Simulation summary

formula & symmetry & method & ρ$_{calc}$ [g cm⁻³] & formation energy with respect to competing phases [meV atom⁻¹] & cohesive energy [eV atom⁻¹] & DOS(E$_{F}$) [per eV per atom] \\
\hline
InZn$_{16}$Y$_{2}$ & R3m & DFT (r2SCAN) & 7.36 & 11 & 2.07 & 0.18 \\